DFT results

## Al₂Ti₄CN(11-20) slab (P-3m1), slab thickness = 6.1 Å
DFT-r2SCAN results
density of electronic states g(E) within roughly 0.2 eV on either side of the Fermi level: 0.585 states/eV per atom

## Sr (Im-3m), (001) surface, 7.0 Å film
DFT-r2SCAN results
density of electronic states g(E) within roughly 0.2 eV on either side of the Fermi level: 1.584 states/eV per atom

## Ge4Si (C2/m), Al substituting for Ge (site 2 of 4), 1 in 24
DFT-r2SCAN results
remark: doubtful: it includes the strain energy of another functional's geometry
energy of substitution: 0.24 eV

## GaInSe₂ (P-3m1), freestanding sheet, N = 3 layers
DFT-HSE06 results
calculated minimum direct energy gap: 1.683 eV

## Ga₃PAsSb (P3m1), neutral Ga-on-As antisite, 24 atoms per supercell
DFT-r2SCAN results
density of electronic states g(E) within roughly 0.4 eV on either side of the Fermi level: 0.199 states/eV per atom

## PtS2 (P-3m1), sheet, 4 layers
DFT-HSE06 results
ionisation energy: 5.72 eV

## SnGe₂SeTe₂(11-20) slab (P3m1), slab thickness = 6.3 Å
DFT-PBE results
calculated band gap: 0.37 eV

## TiZrO₄(100) slab (Pmn2₁), slab thickness = 5.8 Å
HSE06+D3(BJ) results
ionisation energy: 8.63 eV

## RhPt (R-3m), neutral Pt vacancy, 32-atom cell
DFT-PBEsol results
density of electronic states g(E) within roughly 0.4 eV on either side of the Fermi level: 1.519 states/eV per atom

## Sn₈AuPd(010) slab (C222), slab thickness = 17.7 Å
MACE-MPA-0 (machine-learned potential) results
surface energy γ: 0.35 J m-2

## Cd₃SSe₂ (R3), As atom occupying a S lattice site (site 2 of 2), 1 out of 4
DFT-r2SCAN results
cell length a: 7.409 Å
c lattice constant: 21.18 Å
average of the 4 shortest interatomic distances from the doping site: 2.599 Å
relative change in volume per atom: 0.863 %

## SnGe₇ (P3m1), neutral Sn-on-Ge antisite (site 3 of 7), tin-rich, 32 atoms/cell
DFT-PBE results
remark: doubtful
formation energy: 0.22 eV